With r2SCAN+rVV10, we obtain for C22H18 (P-1) an E_form of 0.3 eV atom⁻¹.

Calculations on Sc6TiS8 (Fm-3m) with r²SCAN yield an E_form of -2.1 eV atom⁻¹.

Calculations on Ba(NO3)Cl (Pnma) with r²SCAN yield an E_form of -1.6 eV atom⁻¹.

Calculations on KAgBiF5 (C2/c) with r²SCAN yield an E_form of -2.3 eV atom⁻¹.

Calculations on CsCaPO4 (P21/m) with r²SCAN yield an E_form of -2.9 eV atom⁻¹.

Calculations on Eu2Cu6P5 (I4/mmm) with r²SCAN yield an E_form of -0.6 eV atom⁻¹.

Calculations on CuU2Si2O10(OH)2·6H2O (P-1) with r²SCAN yield an E_form of -1.8 eV atom⁻¹.

With r²SCAN, we obtain for La4Mg3Ni2 (P2/m) an E_form of -0.2 eV atom⁻¹.

Calculations on Ba2Ga3Bi2 (C2/m) with r2SCAN+rVV10 yield an E_form of -0.6 eV atom⁻¹.

Calculations on Y6C2S (C2/m) with r²SCAN yield an E_form of -0.8 eV atom⁻¹.

With r²SCAN, we obtain for LaMgPdGe2 (I-4m2) an E_form of -0.8 eV atom⁻¹.

Calculations on SrZn2Al (Pnma) with r²SCAN yield an E_form of -0.3 eV atom⁻¹.

With r²SCAN, we obtain for SrLaAu2 (Fm-3m) an E_form of -0.8 eV atom⁻¹.

With r²SCAN, we obtain for Sc2ZrNbO (P4/mmm) an E_form of -1.2 eV atom⁻¹.

Calculations on Ba2AuAt (R-3m) with r2SCAN+rVV10 yield an E_form of -1.1 eV atom⁻¹.

Calculations on Sr2Au2Ga (C2/c) with r²SCAN yield an E_form of -0.7 eV atom⁻¹.

With r²SCAN, we obtain for NaLiMgSn (F-43m) an E_form of -0.3 eV atom⁻¹.

With r2SCAN+rVV10, we obtain for Cs2SiSe3 (C2/m) an E_form of -1.2 eV atom⁻¹.

Calculations on Ca3La2Pt4 (P21/c) with r²SCAN yield an E_form of -1.1 eV atom⁻¹.

With r²SCAN, we obtain for Y2Co2Ga (C2/c) an E_form of -0.3 eV atom⁻¹.

Calculations on Ti3Nb (P63/mmc) with r²SCAN yield an E_form of 0.1 eV atom⁻¹.

With r²SCAN, we obtain for Fr3EuF6 (R-3m) an E_form of -3.3 eV atom⁻¹.

Calculations on NbFeGa (Imma) with r²SCAN yield an E_form of -0.3 eV atom⁻¹.

With r²SCAN, we obtain for NbVMn2 (P4/mmm) an E_form of 0.0 eV atom⁻¹.

With r2SCAN+rVV10, we obtain for USe2I2 (P-1) an E_form of -1.1 eV atom⁻¹.

With r2SCAN+rVV10, we obtain for Na2AgSnCl6 (R3) an E_form of -1.4 eV atom⁻¹.

Calculations on LaFeIrSi2 (I-4m2) with r²SCAN yield an E_form of -0.8 eV atom⁻¹.

With r2SCAN+rVV10, we obtain for CaY3Sb4 (P2/c) an E_form of -1.3 eV atom⁻¹.

With r2SCAN+rVV10, we obtain for Tl2PuBr6 (P-31m) an E_form of -1.3 eV atom⁻¹.

With r²SCAN, we obtain for CaRh4In3 (P4/mmm) an E_form of -0.5 eV atom⁻¹.

Calculations on Pd3Au2Bi (P-3m1) with r²SCAN yield an E_form of -0.2 eV atom⁻¹.

With r2SCAN+rVV10, we obtain for Ta2PtSe4S2 (C2/m) an E_form of -0.9 eV atom⁻¹.